Simulation summary

Task: estimate the PBEsol ΔSCF on r²SCAN+rVV10 geometries result for a surface Ga atom (bonded to 3 N, and to O of the adsorbate; 0.1 Å above the adsorbate-free surface's top heavy atom) beside reacted H2O (split into OH (on Ga) and H (on N)) on clean (10-10)-oriented GaN surface (surface coverage 1.01 nm⁻²) (remark: its lab check passed, but had no case like this; its calibration, in a metal, may not carry over; other products may be lower).
Answer: Ga 2p3/2 binding energy (referenced to the vacuum level of the adsorbate-free surface, calibrated to one measured line) 1121.63 eV

Task: estimate the r²SCAN ΔSCF on r²SCAN+rVV10 geometries result for a surface Ga atom (bonded to 3 O, and to O of the adsorbate; 0.1 Å above the adsorbate-free surface's top heavy atom) beside intact adsorbed hexafluoroacetylacetone (enol) on adsorbate-free β-Ga₂O₃(010) (surface coverage 0.73 nm⁻²) (remark: its lab check passed, but had no case like this; the surface is metastable, as it has a lower form; its calibration, in a metal, may not carry over; at best metastable, as a reacted form is lower; a bond of the surface opens).
Answer: Ga 2p3/2 binding energy (referenced to the vacuum level of the adsorbate-free surface, calibrated to one measured line) 1123.58 eV

Task: estimate the r²SCAN ΔSCF on r²SCAN+rVV10 geometries result for a Ga atom (bonded to 3 Cu of the surface) of reacted GaI3 (split into GaI (on Cu) and 2 × I (on Cu)) on bare Cu(111) (coverage 1.14 per nm²) (remark: its lab check passed, but had no case like this; its calibration, in a metal, may not carry over; other products may be lower).
Answer: Ga 2p3/2 core-level binding energy (CLBE, Fermi-level reference, aligned to one measured peak) 1116.56 eV

Q: What does HSE06 ΔSCF on r²SCAN+rVV10 geometries give for a surface Ga atom (bonded to 3 As, and to O of the adsorbate; 0.3 Å below the adsorbate-free surface's top heavy atom) beside the adsorbed product of the step MeOH → OMe* + H* (MeOH dissociates at a bond to H) on clean (110)-oriented GaAs surface (surface coverage 0.74 nm⁻²) (remark: its lab check passed, but had no case like this; its calibration, in a metal, may not carry over; the product may have lower forms)?
A: The Ga 2p3/2 binding energy (referenced to the vacuum level of the adsorbate-free surface, calibrated to one measured line) is 1121.64 eV.